Relaxed structures from a DFT study of Si on C's site near the interface of SiO2 on the polar faces of 4H-SiC (model 3)

They can include metastable forms and reference structures, such as a clean host or a free molecule. Learned potentials proposed many of the starting structures, and made any amorphous part.

A periodic cell (C90H8O62Si120, charge +2), relaxed in r2SCAN:
280
Lattice="11.0972 0 0 -0.4268 11.089 0 -0.2774 0.1456 26.3739" pbc="T T T"
Si 8.114 0.821 0.478
C 3.322 7.497 0.535
C 7.107 3.839 0.608
C 4.114 4.525 0.604
C 8.581 8.845 0.554
C 5.552 9.755 0.573
C 0.176 0.028 0.654
C 4.942 1.583 0.681
C 10.148 2.993 0.71
C 1.181 5.221 0.725
C 6.336 6.76 0.712
C 0.397 8.143 0.714
C 1.978 2.217 0.798
C 9.341 5.92 0.759
C 2.493 10.413 0.79
Si 5.032 7.977 1.235
Si 10.263 9.403 1.248
Si 6.574 2.195 1.298
Si 3.698 2.813 1.276
Si 8.845 4.224 1.293
Si 5.836 5.043 1.27
Si 2.886 5.766 1.255
Si -0.071 6.445 1.34
Si 8.074 7.151 1.299
Si 2.077 8.659 1.318
Si 4.231 10.931 1.278
Si 10.11 1.257 1.393
Si 0.764 3.527 1.362
Si 7.237 9.857 1.372
Si 1.725 0.531 1.601
C 5.042 7.966 3.144
C 9.8 1.272 3.229
C 6.747 2.035 3.173
C 3.747 2.78 3.182
C 0.772 3.507 3.234
C 8.876 4.229 3.182
C 5.879 4.996 3.163
C 2.906 5.748 3.161
C -0.069 6.46 3.219
C 8.047 7.202 3.186
C 2.072 8.673 3.21
C 10.197 9.415 3.166
C 7.218 10.128 3.2
C 4.203 10.9 3.176
C 1.652 0.54 3.386
Si 6.334 0.295 3.81
Si 8.469 2.515 3.818
Si 5.456 3.278 3.83
Si 2.486 4.025 3.84
Si 7.598 5.47 3.818
Si 4.605 6.232 3.81
Si 9.754 7.694 3.84
Si 6.749 8.395 3.845
Si 3.768 9.178 3.838
Si 8.934 10.625 3.848
Si 3.38 1.057 3.887
Si 0.38 1.802 3.937
Si 10.585 4.745 3.853
Si 1.635 6.956 3.853
Si 0.79 9.878 3.897
C 6.339 0.292 5.704
C 8.467 2.509 5.71
C 5.471 3.263 5.713
C 2.488 4.011 5.73
C 10.595 4.744 5.739
C 7.604 5.475 5.71
C 4.613 6.226 5.705
C 1.635 6.958 5.742
C 9.746 7.7 5.733
C 6.747 8.423 5.724
C 3.765 9.176 5.73
C 8.903 10.64 5.733
C 3.36 1.048 5.762
C 0.361 1.792 5.792
C 0.78 9.899 5.777
Si 6.754 2.021 6.34
Si 5.892 4.992 6.345
Si 1.643 0.547 6.404
Si 9.743 1.281 6.375
Si 3.768 2.779 6.371
Si 0.785 3.524 6.393
Si 8.889 4.244 6.35
Si 2.913 5.732 6.372
Si -0.07 6.471 6.378
Si 8.04 7.197 6.357
Si 5.036 7.939 6.366
Si 2.064 8.673 6.396
Si 10.172 9.411 6.401
Si 7.188 10.147 6.358
Si 4.205 10.893 6.372
C 9.739 1.28 8.245
C 6.745 2.019 8.217
C 3.757 2.776 8.245
C 8.893 4.249 8.226
C 5.885 4.991 8.225
C 8.038 7.205 8.237
C 5.033 7.937 8.25
C 7.182 10.141 8.242
C 1.631 0.553 8.289
C 0.784 3.519 8.271
C 2.907 5.731 8.258
C -0.068 6.48 8.266
C 2.058 8.68 8.284
C 10.168 9.421 8.288
C 4.191 10.893 8.25
Si 7.177 3.754 8.833
Si -0.085 0.057 8.929
Si 8.032 0.782 8.861
Si 5.028 1.538 8.87
Si 2.064 2.285 8.92
Si 10.168 3.004 8.875
Si 4.175 4.494 8.89
Si 1.204 5.246 8.916
Si 9.324 5.981 8.88
Si 6.331 6.715 8.868
Si 3.329 7.444 8.923
Si 0.353 8.2 8.945
Si 8.467 8.918 8.919
Si 5.471 9.658 8.886
Si 2.485 10.403 8.916
C 8.019 0.772 10.731
C 7.176 3.758 10.694
C 6.335 6.719 10.744
C -0.098 0.069 10.836
C 5.012 1.539 10.751
C 2.062 2.294 10.822
C 10.164 2.996 10.75
C 4.162 4.496 10.78
C 1.194 5.25 10.812
C 9.335 5.989 10.762
C 3.316 7.44 10.83
C 8.471 8.911 10.831
C 5.462 9.652 10.77
C 2.474 10.411 10.806
C 0.352 8.217 10.864
Si 6.737 2.026 11.29
Si 8.893 4.252 11.314
Si 5.889 4.992 11.317
Si 1.622 0.566 11.442
Si 9.681 1.298 11.434
Si 0.755 3.524 11.417
Si 8.038 7.165 11.445
Si 5.039 7.921 11.404
Si 7.17 10.144 11.402
Si 4.189 10.897 11.398
Si 3.777 2.785 11.474
Si 2.889 5.711 11.487
Si -0.07 6.486 11.474
Si 2.065 8.704 11.499
Si 10.161 9.445 11.525
C 6.732 2.005 13.099
C 8.919 4.263 13.133
C 5.872 4.995 13.132
C 1.619 0.598 13.32
C 0.723 3.53 13.293
C 5.042 7.884 13.278
C 7.153 10.12 13.279
C 4.206 10.892 13.278
C 9.627 1.309 13.355
C 3.807 2.789 13.449
C 2.881 5.688 13.445
C -0.049 6.497 13.394
C 8.042 7.119 13.369
C 2.093 8.733 13.429
C 10.161 9.473 13.487
Si 6.334 0.346 13.796
Si 0.253 1.808 13.849
Si 3.372 1.032 13.923
Si 8.296 2.667 13.871
Si 5.662 3.309 13.902
Si 10.523 4.768 13.901
Si 7.551 5.275 13.894
Si 4.648 6.14 13.897
Si 6.752 8.36 13.863
Si 9.727 7.695 14.031
Si 3.865 9.171 13.972
Si 8.784 10.681 14.03
Si 2.402 3.926 14.05
Si 1.665 7.011 14.052
Si 0.814 10.004 14.07
C 7.177 3.738 15.12
O 6.451 0.585 15.411
O 3.43 0.843 15.543
O 0.104 1.885 15.459
O 10.196 4.816 15.526
O 4.866 5.899 15.509
H 9.71 7.662 15.513
O 6.71 8.251 15.486
O 4.232 9.157 15.6
O 2.065 3.651 15.679
O 1.792 7.224 15.685
O 1.004 10.257 15.71
O 8.451 10.733 15.665
H 7.182 3.732 16.206
Si 1.029 2.663 16.528
Si 5.546 8.745 16.505
Si 7.095 11.128 16.499
Si 2.393 0.175 16.59
Si 10.502 4.877 17.116
Si 4.696 6.035 17.112
Si 1.85 6.767 17.242
O 1.718 1.46 17.338
O 6.286 9.952 17.294
O 0.028 3.44 17.529
O 0.55 5.909 17.476
O 3.152 5.865 17.501
O 5.186 7.534 17.509
O 7.838 1.19 17.578
O 2.688 10.52 17.812
O 5.483 4.886 17.921
O 9.309 5.427 18.065
O 1.806 7.84 18.454
Si 7.483 1.618 19.079
O 6.964 3.145 19.141
Si 5.679 4.113 19.329
O 10.462 7.606 19.425
Si 2.47 10.541 19.414
Si 9.556 6.246 19.469
Si 0.842 8.218 19.716
O 6.334 0.672 19.762
O 4.392 3.216 19.759
O 1.044 9.837 19.802
O 8.092 6.706 19.944
O 3.697 9.618 19.949
O 2.951 0.955 20.044
O 8.773 1.394 20.005
O 5.771 7.858 20.369
O 5.984 5.202 20.494
O 10.26 5.192 20.495
Si 3.692 2.183 20.802
Si 6.724 6.619 20.776
Si 4.664 8.856 20.982
O 1.274 7.668 21.199
Si 6.02 0.503 21.331
Si 9.06 1.449 21.597
O 10.108 0.151 21.754
O 4.826 1.484 21.752
O 2.725 3.007 21.802
O 9.444 3.005 21.792
O 5.452 10.054 21.758
Si 10.181 4.431 21.915
O 3.777 7.999 22.006
O 2.644 5.65 22.074
O 7.367 1.068 22.193
Si 2.39 7.234 22.28
O 7.1 6.717 22.358
O 0.525 4.173 22.585
Si 2.131 4.237 22.662
O 9.361 5.39 22.923
Si 9.768 11.085 23.366
Si 8.107 6.198 23.498
O 9.133 1.244 23.563
O 2.034 7.577 23.872
O 0.538 0.366 23.972
Si 7.448 1.091 23.996
O 9.244 9.775 24.125
O 6 0.23 24.228
O 2.575 4.222 24.243
O 7.255 2.62 24.443
O 8.67 7.386 24.449
O 7.334 5.247 24.537
O 5.108 3.896 24.635
O 4.079 9.041 24.608
O 6.686 9.004 24.599
O 4.124 6.34 24.722
Si 3.245 7.695 24.991
Si 8.238 8.842 25.011
Si 5.388 9.884 25.025
Si 6.646 3.933 25.116
Si 3.841 4.776 25.095
O 8.073 0.38 25.395
Si 1.002 0.524 25.497
O 1.479 2.082 25.743
O 1.875 10.624 25.727
H 4.683 1.726 25.957
H 9.946 3.12 25.988
H 0.853 5.339 26
H 9.096 6.087 26.044
H 6.084 6.873 25.991
H 0.152 8.248 25.989

A periodic cell (C90H8O62Si120, charge +2), relaxed in HSE06:
280
Lattice="11.0972 0 0 -0.4268 11.089 0 -0.2774 0.1456 26.3739" pbc="T T T"
Si 8.067 0.978 0.372
C 4.152 4.516 0.615
C 3.306 7.482 0.555
C 5.465 9.667 0.572
C 0.141 0.07 0.741
C 4.982 1.594 0.729
C 10.233 3.137 0.729
C 7.154 3.871 0.706
C 1.21 5.282 0.75
C 6.345 6.775 0.75
C 1.97 2.231 0.764
C 9.344 5.989 0.796
C 0.375 8.207 0.786
C 8.585 8.928 0.793
C 2.465 10.438 0.795
Si 10.04 1.387 1.288
Si 3.699 2.804 1.282
Si 5.858 5.068 1.316
Si 2.905 5.775 1.277
Si 5.01 7.971 1.264
Si 2.071 8.685 1.349
Si 7.153 10.037 1.253
Si 4.207 10.932 1.279
Si 6.595 2.216 1.435
Si 0.797 3.587 1.369
Si 8.905 4.29 1.355
Si -0.06 6.498 1.379
Si 8.074 7.2 1.374
Si 10.275 9.475 1.414
Si 1.706 0.569 1.623
C 7.194 10.215 3.145
C 9.772 1.331 3.181
C 3.741 2.81 3.188
C 0.784 3.551 3.244
C 8.885 4.281 3.225
C 5.883 5.032 3.195
C 2.919 5.773 3.178
C 8.045 7.249 3.236
C 5.035 7.994 3.161
C 2.075 8.707 3.235
C 4.196 10.929 3.18
C 6.73 2.093 3.263
C -0.066 6.502 3.252
C 10.211 9.468 3.272
C 1.652 0.582 3.406
Si 6.325 0.336 3.829
Si 8.472 2.559 3.844
Si 4.61 6.27 3.833
Si 6.748 8.473 3.825
Si 8.911 10.695 3.834
Si 3.376 1.091 3.899
Si 0.359 1.841 3.918
Si 5.441 3.323 3.868
Si 2.487 4.053 3.855
Si 10.598 4.783 3.877
Si 7.6 5.516 3.854
Si 1.643 6.989 3.871
Si 9.758 7.737 3.883
Si 3.77 9.211 3.853
Si 0.803 9.924 3.942
C 6.331 0.329 5.716
C 8.467 2.55 5.728
C 5.461 3.306 5.74
C 2.489 4.044 5.741
C 7.602 5.513 5.735
C 4.615 6.264 5.721
C 6.748 8.474 5.714
C 3.766 9.214 5.74
C 8.891 10.688 5.728
C 3.36 1.085 5.771
C 0.352 1.826 5.783
C 10.599 4.78 5.756
C 1.64 6.993 5.755
C 9.748 7.735 5.761
C 0.79 9.939 5.807
Si 6.75 2.059 6.346
Si 1.641 0.588 6.408
Si 9.74 1.32 6.377
Si 3.764 2.814 6.385
Si 0.784 3.555 6.393
Si 8.891 4.282 6.361
Si 5.89 5.031 6.362
Si 2.915 5.766 6.38
Si -0.067 6.506 6.389
Si 8.034 7.243 6.361
Si 5.041 7.982 6.365
Si 2.069 8.709 6.408
Si 10.168 9.456 6.402
Si 7.185 10.189 6.359
Si 4.202 10.93 6.38
C 9.742 1.312 8.246
C 6.745 2.051 8.221
C 8.895 4.282 8.232
C 5.885 5.024 8.235
C 8.037 7.241 8.237
C 5.037 7.972 8.247
C 7.183 10.175 8.241
C 1.632 0.588 8.293
C 3.756 2.806 8.253
C 0.786 3.548 8.271
C 2.908 5.761 8.261
C -0.065 6.512 8.27
C 2.062 8.711 8.289
C 10.169 9.457 8.287
C 4.191 10.926 8.254
Si 7.178 3.786 8.829
Si -0.083 0.091 8.926
Si 8.034 0.815 8.855
Si 5.028 1.569 8.87
Si 2.064 2.316 8.921
Si 10.17 3.035 8.87
Si 4.175 4.524 8.889
Si 1.204 5.275 8.909
Si 9.323 6.015 8.872
Si 6.333 6.75 8.863
Si 3.332 7.475 8.917
Si 0.354 8.232 8.939
Si 8.468 8.951 8.912
Si 5.472 9.693 8.878
Si 2.485 10.436 8.914
C 8.025 0.799 10.724
C 5.015 1.564 10.749
C 10.169 3.021 10.743
C 7.18 3.783 10.687
C 6.338 6.747 10.734
C -0.093 0.096 10.831
C 2.066 2.319 10.822
C 4.163 4.52 10.776
C 1.194 5.273 10.802
C 9.337 6.015 10.751
C 3.32 7.465 10.821
C 8.475 8.937 10.821
C 5.466 9.682 10.76
C 2.48 10.437 10.804
C 0.357 8.242 10.854
Si 6.743 2.05 11.274
Si 8.899 4.277 11.292
Si 5.894 5.016 11.292
Si 1.629 0.59 11.43
Si 9.687 1.323 11.419
Si 0.759 3.546 11.402
Si 8.043 7.189 11.423
Si 5.044 7.951 11.378
Si 7.176 10.169 11.38
Si 4.196 10.922 11.388
Si 3.782 2.808 11.465
Si 2.888 5.734 11.464
Si -0.069 6.509 11.451
Si 2.071 8.728 11.483
Si 10.168 9.468 11.502
C 6.735 2.026 13.083
C 8.923 4.285 13.11
C 5.873 5.019 13.105
C 5.046 7.913 13.249
C 1.627 0.618 13.31
C 9.629 1.333 13.347
C 0.728 3.549 13.281
C 8.045 7.136 13.346
C 7.161 10.14 13.258
C 4.216 10.913 13.274
C 3.816 2.809 13.447
C 2.876 5.709 13.419
C -0.049 6.516 13.37
C 2.099 8.753 13.418
C 10.171 9.49 13.458
Si 6.349 0.366 13.772
Si 0.261 1.824 13.826
Si 8.301 2.689 13.841
Si 4.643 6.17 13.832
Si 6.76 8.377 13.826
Si 3.38 1.047 13.914
Si 5.669 3.334 13.872
Si 10.527 4.786 13.866
Si 7.554 5.296 13.856
Si 2.409 3.944 14.024
Si 1.659 7.028 14.019
Si 9.729 7.713 13.997
Si 3.874 9.188 13.951
Si 0.818 10.021 14.043
Si 8.8 10.69 13.985
C 7.183 3.766 15.083
O 6.494 0.592 15.396
O 0.128 1.885 15.44
O 4.837 5.966 15.447
O 3.434 0.833 15.54
O 10.207 4.826 15.499
H 9.711 7.684 15.479
O 6.726 8.264 15.454
O 4.245 9.152 15.587
O 8.49 10.694 15.63
O 2.078 3.664 15.661
O 1.75 7.231 15.663
O 0.995 10.266 15.693
H 7.186 3.769 16.168
Si 7.139 11.087 16.442
Si 1.053 2.667 16.496
Si 5.565 8.738 16.47
Si 2.382 0.172 16.571
Si 4.669 6.061 17.03
Si 10.509 4.863 17.076
Si 1.818 6.775 17.206
O 1.734 1.468 17.328
O 6.31 9.946 17.267
O 7.954 1.134 17.536
O 0.044 3.437 17.501
O 0.532 5.907 17.482
O 3.142 5.913 17.475
O 5.223 7.521 17.488
O 5.411 4.817 17.738
O 2.635 10.485 17.812
O 9.305 5.383 18.043
O 1.767 7.826 18.445
Si 7.541 1.666 18.96
O 6.888 3.12 18.974
Si 5.577 4.056 19.133
Si 2.486 10.45 19.41
Si 9.571 6.13 19.469
O 10.46 7.501 19.511
O 4.335 3.109 19.582
Si 0.85 8.124 19.749
O 6.56 0.635 19.761
O 8.844 1.699 19.938
O 3.79 9.594 19.916
O 1.09 9.74 19.89
O 8.111 6.533 20.021
O 2.959 0.856 20.068
O 5.833 5.156 20.282
O 10.297 4.983 20.404
O 5.86 7.811 20.509
Si 3.696 2.136 20.706
Si 6.685 6.44 20.747
Si 4.718 8.841 20.996
O 1.313 7.53 21.201
Si 6.08 0.514 21.267
Si 9.044 1.645 21.494
O 4.909 1.516 21.637
O 2.793 2.972 21.735
O 5.522 10.087 21.735
O 9.93 0.402 21.95
Si 10.321 4.441 21.913
O 3.774 8.044 22.009
O 9.45 3.047 22.101
O 2.792 5.609 22.072
O 7.397 1.224 22.268
O 6.973 6.173 22.328
Si 2.446 7.177 22.292
O 0.658 4.149 22.551
Si 2.273 4.197 22.646
O 9.56 5.546 22.789
O 9.091 9.241 23.297
Si 8.103 5.793 23.393
Si 9.558 10.78 23.404
O 2.044 7.453 23.872
Si 7.287 0.915 23.956
O -0.169 11.167 24.121
O 8.755 0.38 24.245
O 2.764 4.105 24.198
O 7.761 4.491 24.283
O 5.536 11.197 24.319
O 8.264 7.007 24.416
O 6.567 8.927 24.436
Si 8.133 8.586 24.452
O 3.991 8.97 24.589
O 5.29 3.862 24.677
O 4.164 6.29 24.737
Si 3.218 7.606 25.033
O 7.301 2.111 25.098
Si 3.959 4.718 25.124
Si 5.306 9.723 25.088
Si 6.769 3.752 25.296
Si 0.883 0.458 25.572
O 1.391 2.032 25.728
O 8.74 9.185 25.798
O 1.807 10.617 25.751
H 4.747 1.749 26.009
H 10.002 3.316 26.009
H 0.87 5.404 26.027
H 6.103 6.888 26.03
H 9.095 6.145 26.082
H 0.087 8.357 26.065

A periodic cell (C90H8O62Si120, charge +1, net moment 1 μB), relaxed in HSE06:
280
Lattice="11.0972 0 0 -0.4268 11.089 0 -0.2774 0.1456 26.3739" pbc="T T T"
Si 8.126 0.799 0.492
C 7.113 3.833 0.627
C 4.114 4.522 0.618
C 3.31 7.495 0.55
C 8.566 8.846 0.57
C 5.522 9.727 0.592
C 0.173 0.04 0.678
C 4.943 1.58 0.7
C 10.181 3.031 0.737
C 1.189 5.236 0.747
C 6.33 6.756 0.732
C 0.387 8.152 0.732
C 1.976 2.222 0.811
C 9.337 5.928 0.78
C 2.484 10.419 0.801
Si 5.021 7.977 1.246
Si 6.581 2.18 1.307
Si 3.696 2.807 1.291
Si 8.856 4.227 1.311
Si 5.84 5.038 1.285
Si 2.887 5.77 1.27
Si 8.069 7.158 1.316
Si 2.069 8.666 1.333
Si 10.25 9.417 1.26
Si 4.222 10.926 1.291
Si 10.088 1.286 1.388
Si 0.767 3.541 1.378
Si -0.074 6.452 1.359
Si 7.209 9.868 1.382
Si 1.718 0.536 1.619
C 9.802 1.281 3.24
C 6.748 2.035 3.184
C 3.747 2.782 3.194
C 8.876 4.233 3.199
C 5.879 4.994 3.176
C 2.908 5.75 3.174
C -0.072 6.466 3.236
C 8.041 7.205 3.201
C 5.036 7.965 3.157
C 2.067 8.676 3.223
C 10.19 9.421 3.176
C 7.208 10.124 3.217
C 4.199 10.901 3.189
C 0.775 3.515 3.252
C 1.65 0.545 3.403
Si 6.333 0.295 3.816
Si 8.471 2.515 3.825
Si 5.458 3.276 3.836
Si 2.486 4.026 3.849
Si 7.598 5.472 3.826
Si 4.606 6.235 3.818
Si 9.749 7.7 3.847
Si 3.767 9.18 3.846
Si 8.926 10.635 3.848
Si 3.378 1.058 3.896
Si 0.373 1.807 3.944
Si 10.585 4.747 3.863
Si 1.634 6.959 3.861
Si 6.745 8.402 3.854
Si 0.784 9.883 3.904
C 6.337 0.294 5.71
C 8.466 2.512 5.717
C 5.471 3.265 5.72
C 2.489 4.014 5.738
C 10.595 4.747 5.748
C 7.603 5.478 5.718
C 4.613 6.228 5.712
C 1.635 6.961 5.748
C 9.744 7.704 5.74
C 6.744 8.423 5.733
C 3.764 9.179 5.737
C 8.9 10.644 5.736
C 3.36 1.05 5.77
C 0.361 1.796 5.8
C 0.778 9.902 5.784
Si 6.754 2.023 6.341
Si 5.891 4.994 6.346
Si 1.641 0.551 6.405
Si 9.743 1.284 6.374
Si 3.768 2.782 6.373
Si 0.785 3.527 6.394
Si 8.888 4.246 6.351
Si 2.913 5.735 6.374
Si -0.072 6.475 6.379
Si 8.036 7.201 6.359
Si 5.035 7.942 6.368
Si 2.063 8.677 6.398
Si 10.169 9.416 6.402
Si 7.187 10.149 6.358
Si 4.204 10.896 6.374
C 9.74 1.281 8.245
C 6.746 2.02 8.218
C 3.758 2.778 8.246
C 8.894 4.251 8.227
C 5.886 4.992 8.226
C 8.04 7.207 8.238
C 7.183 10.143 8.241
C 1.632 0.554 8.291
C 0.786 3.522 8.272
C 2.907 5.734 8.258
C -0.067 6.483 8.265
C 5.034 7.94 8.25
C 2.059 8.682 8.284
C 10.169 9.424 8.288
C 4.192 10.895 8.252
Si 7.178 3.757 8.828
Si -0.084 0.06 8.925
Si 8.033 0.784 8.856
Si 5.029 1.54 8.867
Si 2.065 2.288 8.916
Si 10.169 3.006 8.869
Si 4.175 4.496 8.886
Si 1.204 5.249 8.911
Si 9.324 5.984 8.874
Si 6.332 6.718 8.862
Si 3.33 7.447 8.919
Si 0.353 8.203 8.941
Si 8.467 8.92 8.915
Si 5.472 9.662 8.882
Si 2.486 10.406 8.913
C 8.023 0.772 10.725
C 5.015 1.54 10.745
C 10.168 2.996 10.743
C 7.18 3.759 10.687
C 6.338 6.721 10.736
C -0.095 0.071 10.831
C 2.066 2.296 10.818
C 4.164 4.496 10.774
C 1.197 5.252 10.805
C 9.339 5.99 10.754
C 3.319 7.441 10.825
C 8.474 8.911 10.825
C 5.466 9.654 10.765
C 2.479 10.413 10.803
C 0.356 8.218 10.858
Si 6.742 2.025 11.276
Si 8.899 4.252 11.298
Si 5.893 4.992 11.299
Si 1.627 0.567 11.429
Si 9.685 1.298 11.422
Si 0.758 3.524 11.403
Si 8.043 7.164 11.43
Si 5.044 7.921 11.39
Si 7.175 10.145 11.39
Si 4.196 10.898 11.39
Si 3.782 2.785 11.464
Si 2.893 5.711 11.475
Si -0.067 6.486 11.461
Si 2.07 8.705 11.489
Si 10.165 9.447 11.512
C 6.735 2.005 13.083
C 8.924 4.265 13.116
C 5.873 4.997 13.113
C 1.623 0.602 13.307
C 9.627 1.313 13.345
C 0.726 3.533 13.28
C 5.046 7.884 13.264
C 7.158 10.121 13.269
C 4.214 10.894 13.272
C 3.814 2.791 13.44
C 2.883 5.689 13.434
C -0.045 6.499 13.379
C 8.046 7.115 13.352
C 2.099 8.735 13.419
C 10.165 9.475 13.472
Si 6.346 0.348 13.786
Si 0.257 1.81 13.828
Si 8.301 2.667 13.845
Si 6.759 8.358 13.839
Si 3.377 1.032 13.909
Si 5.67 3.311 13.877
Si 10.526 4.77 13.882
Si 7.555 5.273 13.866
Si 4.652 6.139 13.876
Si 2.406 3.926 14.029
Si 1.666 7.012 14.036
Si 9.73 7.695 14.006
Si 3.875 9.171 13.955
Si 8.79 10.681 14.011
Si 0.818 10.006 14.051
C 7.183 3.74 15.089
O 6.48 0.594 15.402
O 0.109 1.887 15.437
O 3.43 0.839 15.53
O 10.202 4.826 15.511
O 4.869 5.896 15.49
H 9.708 7.665 15.488
O 6.726 8.244 15.461
O 4.249 9.148 15.582
O 2.068 3.651 15.658
O 1.781 7.225 15.671
O 1.003 10.262 15.692
O 8.466 10.729 15.65
H 7.186 3.734 16.174
Si 1.032 2.667 16.501
Si 5.565 8.735 16.477
Si 7.116 11.121 16.487
Si 2.387 0.179 16.572
Si 10.509 4.878 17.097
Si 4.702 6.035 17.087
Si 1.847 6.773 17.226
O 1.718 1.466 17.315
O 6.302 9.941 17.266
O 0.031 3.441 17.503
O 0.56 5.901 17.468
O 3.159 5.89 17.483
O 5.212 7.525 17.484
O 7.87 1.151 17.598
O 2.666 10.522 17.803
O 5.468 4.876 17.901
O 9.323 5.426 18.057
O 1.793 7.837 18.446
Si 7.497 1.608 19.085
O 6.956 3.128 19.097
Si 5.679 4.099 19.302
O 10.465 7.591 19.434
Si 2.469 10.533 19.405
Si 9.557 6.234 19.467
O 4.397 3.203 19.744
Si 0.844 8.206 19.718
O 6.347 0.669 19.768
O 1.05 9.824 19.805
O 8.093 6.704 19.933
O 3.701 9.609 19.93
O 2.95 0.946 20.035
O 8.764 1.425 20.048
O 5.767 7.836 20.385
O 5.998 5.186 20.464
O 10.241 5.171 20.492
Si 3.691 2.177 20.789
Si 6.73 6.599 20.772
Si 4.661 8.85 20.973
O 1.276 7.657 21.197
Si 6.021 0.499 21.333
Si 9.043 1.459 21.647
O 4.818 1.473 21.737
O 5.45 10.048 21.738
O 10.1 0.164 21.779
O 2.735 3.013 21.783
O 9.434 3.016 21.841
Si 10.189 4.433 21.925
O 3.763 8.01 21.997
O 2.649 5.654 22.08
O 7.347 1.064 22.212
Si 2.388 7.235 22.288
O 7.115 6.667 22.35
O 0.542 4.167 22.565
Si 2.146 4.235 22.659
O 9.409 5.428 22.928
Si 9.748 11.08 23.391
Si 8.125 6.187 23.507
O 9.101 1.233 23.569
O 2.031 7.577 23.873
O 0.507 0.368 24.011
Si 7.418 1.061 24.027
O 9.218 9.762 24.122
O 5.972 0.203 24.23
O 2.596 4.209 24.233
O 7.221 2.582 24.483
O 7.385 5.196 24.526
O 8.641 7.386 24.462
O 5.122 3.923 24.648
O 4.062 9.033 24.619
O 6.661 8.984 24.617
O 4.104 6.339 24.737
Si 3.231 7.694 25.01
Si 8.213 8.844 25.032
Si 6.656 3.922 25.141
Si 3.843 4.775 25.112
Si 5.371 9.869 25.054
O 8.044 0.334 25.402
Si 0.984 0.533 25.532
O 1.468 2.087 25.771
O 1.862 10.64 25.755
H 4.682 1.721 25.977
H 9.963 3.156 26.016
H 0.855 5.35 26.024
H 6.077 6.875 26.011
H 0.142 8.254 26.009
H 9.09 6.097 26.066
